DFT results

Nb7Pt (space group I4/mmm) / MS1 / mean density of states in a window of roughly ±0.2 eV centred on E_F: 0.757 states/eV per atom